Formula; Symmetry; System; Method; Proportion of lattice thermal conductivity due to interband phonon tunnelling at 300 K (Boltzmann transport, machine-learned interatomic potential) [%]; Relative weight of the four-phonon channel in the scattering of phonons that carry heat, from MLIP-based Boltzmann transport at 300 K [%]; Phonon mean free path at 50% cumulative lattice thermal conductivity at 300 K (BTE, machine-learning potential) [nm]; Lattice thermal conductivity along the a axis at 300 K from the Boltzmann transport equation with a machine learning interatomic potential [W/(m·K)]; MLIP-BTE κl ∥ b at 300 K [W/(m·K)]; Lattice thermal conductivity along the c axis at 300 K (BTE, MLIP) [W/(m·K)]; expt.
orthorhombic BiCuO2; Pbca, no. 61; temperature: 300; Boltzmann equation in PET-MAD, on a structure that the potential relaxed and DFT didn't; 11.96; 9.1; 11.3; 1.98; 3.96; 2.17; -
trigonal AlF6LiMg; P-31c, no. 163; temperature: 300; Boltzmann equation in PET-MAD, on a structure that the potential relaxed and DFT didn't; 10.00; 5.0; 17.4; 7.67; 7.67; 7.99; -
monoclinic As2Ca3O6; P21/c, no. 14; temperature: 300; Boltzmann equation in PET-MAD, on a structure that the potential relaxed and DFT didn't; 38.14; 8.0; 8.3; 1.37; 1.16; 1.29; -
Cs8TlPb6BiO12; R3; temperature: 300; Boltzmann equation in PET-MAD, on a structure that the potential relaxed and DFT didn't; 33.43; 10.1; 20.0; 0.61; 0.61; 0.64; -
tetragonal Cu4O8Sr; P4/m, no. 83; temperature: 300; Boltzmann equation in PET-MAD, on a structure that the potential relaxed and DFT didn't; 6.90; 22.2; 5.8; 0.61; 0.61; 12.09; -
orthorhombic BaHfSe3; Pnma, no. 62; temperature: 300; Boltzmann equation in PET-MAD, on a structure that the potential relaxed and DFT didn't; 7.98; 5.8; 19.0; 1.24; 2.81; 1.18; -
monoclinic CdO6V2; C2/m, no. 12; temperature: 300; Boltzmann equation in PET-MAD, on a structure that the potential relaxed and DFT didn't; 11.24; 7.8; 4.7; 2.86; 6.51; 2.89; -
rhombohedral K2NaP; R3m, no. 160; temperature: 300; Boltzmann equation in PET-MAD, on a structure that the potential relaxed and DFT didn't; 18.75; 14.0; 6.7; 1.13; 1.13; 0.58; -
rhombohedral KTe2Y; R-3m, no. 166; temperature: 300, grain: 50; Boltzmann equation in PET-MAD, on a structure that the potential relaxed and DFT didn't; 3.00; 14.0; 17.2; 3.66; 3.66; 2.08; -
orthorhombic ZnSnN2; Pna21; temperature: 300; Boltzmann equation in PET-MAD, on a structure that the potential relaxed and DFT didn't; 0.56; 4.8; 240.8; 46.97; 43.38; 48.36; -
HfO2; P42/mnm; temperature: 300; Boltzmann equation in PET-OMat, on a structure that the potential relaxed and DFT didn't; 1.23; 5.4; 36.0; 18.40; 18.40; 26.92; HfO2 (phase not stated): thermal conductivity = 1.73 W/(m K) (ceramic, density 9.0 g/cm3), thermal conductivity = 1.73 W/(m K) (ceramic)
trigonal O6PdSi2; P-31m, no. 162; temperature: 300; Boltzmann equation in PET-MAD, on a structure that the potential relaxed and DFT didn't; 1.09; 1.4; 80.8; 53.05; 53.05; 53.87; -
hexagonal BiCaNa; P63/mmc, no. 194; temperature: 300; Boltzmann equation in PET-MAD, on a structure that the potential relaxed and DFT didn't; 10.00; 9.0; 8.6; 0.96; 0.96; 1.56; -
orthorhombic BaSSe; Ima2, no. 46; temperature: 300; Boltzmann equation in PET-MAD, on a structure that the potential relaxed and DFT didn't; 4.15; 8.9; 23.8; 2.29; 2.40; 2.51; -
tetragonal CuMg3O4; I4/mmm, no. 139; temperature: 300; Boltzmann equation in PET-MAD, on a structure that the potential relaxed and DFT didn't; 4.00; 7.0; 135.0; 20.09; 20.09; 15.83; -
tetragonal As4Ga2HgSi; I-4, no. 82; temperature: 300, grain: 50; Boltzmann equation in PET-MAD, on a structure that the potential relaxed and DFT didn't; 0.90; 13.7; 165.2; 7.68; 7.68; 5.75; -
ThAl4C4; I4/m; temperature: 300; Boltzmann equation in PET-MAD, on a structure that the potential relaxed and DFT didn't; 1.28; 8.3; 33.1; 10.40; 10.40; 23.98; -
orthorhombic AlIrMgS4; Imma, no. 74; temperature: 300; Boltzmann equation in PET-MAD, on a structure that the potential relaxed and DFT didn't; 1.45; 3.3; 112.6; 19.53; 12.48; 12.77; -
orthorhombic BO3Y; Cmcm, no. 63; temperature: 300; Boltzmann equation in PET-MAD, on a structure that the potential relaxed and DFT didn't; 5.00; 4.0; 40.4; 5.79; 6.52; 7.38; -
orthorhombic CaCr2O6V; Cmc21, no. 36; temperature: 300; Boltzmann equation in PET-OMat, on a structure that the potential relaxed and DFT didn't; 6.99; 4.6; 14.1; 8.84; 8.80; 2.81; -
kyanite (Al2SiO5); P-1; temperature: 300; Boltzmann equation in PET-MAD, on a structure that the potential relaxed and DFT didn't; 3.94; 2.4; 61.0; 19.82; 21.96; 22.03; thermal conductivity = 14.18 W/(m K) (kyanite, 295 K), thermal conductivity = 14.2 W/(m K) (kyanite, polycrystal, 298 K)
orthorhombic GeLi2O3; Cmc21, no. 36; temperature: 300; Boltzmann equation in PET-MAD, on a structure that the potential relaxed and DFT didn't; 2.31; 5.2; 45.3; 9.70; 12.64; 17.28; -
tetragonal BCuSe2; I-42d, no. 122; temperature: 300; Boltzmann equation in PET-MAD, on a structure that the potential relaxed and DFT didn't; 2.99; 8.4; 80.3; 6.23; 6.23; 6.98; -
monoclinic MoNa4O5; P21/c, no. 14; temperature: 300; Boltzmann equation in PET-MAD, on a structure that the potential relaxed and DFT didn't; 30.73; 8.6; 15.1; 1.62; 1.92; 1.96; -